HfCs2O3 (Cmcm, orthorhombic)
functional: DFT-r2SCAN
ε_inf: 3.33

BeNaAs (P6_3/mmc, hexagonal)
functional: DFT-HSE06
ε_inf: 7.04
lowest zone-center optical phonon frequency: 66 cm⁻¹
highest zone-centre phonon wavenumber with the longitudinal-optical (LO) correction: 630 cm⁻¹

K2NbO3(OH) (Pc)
functional: DFT-r2SCAN
ε_inf: 3.43
lowest zone-center optical phonon frequency: 30 cm⁻¹
highest zone-centre phonon wavenumber with the longitudinal-optical (LO) correction: 3831 cm⁻¹
average polar-mode frequency ⟨ω⟩: 187 cm⁻¹

SrTlPS4 (P2_1/m, monoclinic)
functional: DFT-r2SCAN
ε_inf: 4.70

CsLi2(OH)3 (P21/m)
functional: DFT-r2SCAN
ε_inf: 2.55
lowest zone-center optical phonon frequency: 55 cm⁻¹
highest zone-centre phonon wavenumber with the longitudinal-optical (LO) correction: 3822 cm⁻¹

Al2BaTe4 (I422, tetragonal)
functional: DFT-r2SCAN
ε_inf: 6.24

Er3LiSiS7 (P6_3, hexagonal)
functional: DFT-r2SCAN
ε_inf: 6.50

Bi2MgTiO6 (R3)
functional: DFT-HSE06
ε_inf: 5.26
lowest zone-center optical phonon frequency: 75 cm⁻¹
highest zone-centre phonon wavenumber with the longitudinal-optical (LO) correction: 726 cm⁻¹

SnAcTlCl6 (P3, trigonal)
functional: DFT-r2SCAN
ε_inf: 4.09

LiKSe (P4/nmm, tetragonal)
functional: DFT-r2SCAN
ε_inf: 3.72

quartz (SiO2) (P3_221, trigonal)
functional: DFT-r2SCAN
ε_inf: 2.38
lowest optic-mode frequency ω_opt,min: 129 cm⁻¹
highest zone-centre phonon wavenumber with the longitudinal-optical (LO) correction: 1243 cm⁻¹
Pekar factor 1/ε∞ − 1/ε_0: 0.196
measured: electronic permittivity = 2.4 (α-quartz)

TaO2I (Imm2, orthorhombic)
functional: DFT-r2SCAN
ε_inf: 5.98

Na3AsS4 (P-42_1c, tetragonal)
functional: DFT-r2SCAN
ε_inf: 4.15
lowest zone-center optical phonon frequency: 30 cm⁻¹
highest zone-centre phonon wavenumber with the longitudinal-optical (LO) correction: 428 cm⁻¹
average polar-mode frequency ⟨ω⟩: 96 cm⁻¹

Li2TeO3 (Cmc21)
functional: DFT-r2SCAN
ε_inf: 3.23

rhombohedral Zn3B7O13Cl boracite
functional: DFT-r2SCAN
ε_inf: 3.10

ReTlO4 (I4_1/a, tetragonal)
functional: DFT-r2SCAN
ε_inf: 3.77

AuCsSe2 (C2/c, monoclinic)
functional: DFT-r2SCAN
ε_inf: 5.17

TiZr2GeO8 (Cmmm, orthorhombic)
functional: DFT-r2SCAN
ε_inf: 5.18
lowest optic-mode frequency ω_opt,min: -102 cm⁻¹
highest zone-centre phonon wavenumber with the longitudinal-optical (LO) correction: 809 cm⁻¹
maximum principal refractive index n_max: 2.36
largest principal component of the Born dynamical charge on zirconium: 6.14 e

NbCs3O4 (I-42m, tetragonal)
functional: DFT-r2SCAN
ε_inf: 2.82
lowest zone-center optical phonon frequency: -39 cm⁻¹
highest zone-centre phonon wavenumber with the longitudinal-optical (LO) correction: 806 cm⁻¹

InHg2LiTe4 (I-42m, tetragonal)
functional: DFT-r2SCAN
ε_inf: 9.08

TaSmRa2O6 (Fm-3m, cubic)
functional: DFT-r2SCAN
ε_inf: 4.34
lowest zone-center optical phonon frequency: 48 cm⁻¹
highest zone-centre phonon wavenumber with the longitudinal-optical (LO) correction: 803 cm⁻¹
average polar-mode frequency ⟨ω⟩: 118 cm⁻¹

AuNaSe (Cmcm, orthorhombic)
functional: DFT-r2SCAN
ε_inf: 5.92

ordered Na0.5Li2.5Sb (P-4m2, tetragonal)
functional: DFT-r2SCAN
ε_inf: 8.57
lowest zone-center optical phonon frequency: -36 cm⁻¹
highest zone-centre phonon wavenumber with the longitudinal-optical (LO) correction: 365 cm⁻¹

KMg4As3 (P4/mmm)
functional: DFT-r2SCAN
ε_inf: 6.60

ScCsF4 (P4/mmm, tetragonal)
functional: DFT-r2SCAN
ε_inf: 2.23
lowest optic-mode frequency ω_opt,min: 47 cm⁻¹
highest zone-centre phonon wavenumber with the longitudinal-optical (LO) correction: 617 cm⁻¹
maximum principal refractive index n_max: 1.50
largest principal component of the Born dynamical charge on scandium: 3.81 e

Al2Ba3As4 (Pnma, orthorhombic)
functional: DFT-r2SCAN
ε_inf: 8.45
lowest zone-center optical phonon frequency: 41 cm⁻¹
highest zone-centre phonon wavenumber with the longitudinal-optical (LO) correction: 369 cm⁻¹
average polar-mode frequency ⟨ω⟩: 84 cm⁻¹

CsSeCN (Pnma, orthorhombic)
functional: DFT-r2SCAN
ε_inf: 2.96

SrLu2Al2O7 (Ima2)
functional: DFT-r2SCAN
ε_inf: 3.16
lowest zone-center optical phonon frequency: 22 cm⁻¹
highest zone-centre phonon wavenumber with the longitudinal-optical (LO) correction: 892 cm⁻¹

Y3LiSiSe7 (P6_3, hexagonal)
functional: DFT-r2SCAN
ε_inf: 7.61

rhombohedral TiBaO3 (R3m, rhombohedral)
functional: DFT-PBEsol
ε_inf: 6.01
lowest zone-center optical phonon frequency: 164 cm⁻¹
highest zone-centre phonon wavenumber with the longitudinal-optical (LO) correction: 691 cm⁻¹
average polar-mode frequency ⟨ω⟩: 197 cm⁻¹
measured: TiBaO3 (P4mm): electronic permittivity = 5.76 (approximate, square of visible refractive index 2.4)

Hg2SCN (Cm, monoclinic)
functional: DFT-r2SCAN
ε_inf: 9.00

Al3CoLi4O8 (R-3m, rhombohedral)
functional: DFT-r2SCAN
ε_inf: 3.48
lowest zone-center optical phonon frequency: 250 cm⁻¹
highest zone-centre phonon wavenumber with the longitudinal-optical (LO) correction: 807 cm⁻¹
average polar-mode frequency ⟨ω⟩: 351 cm⁻¹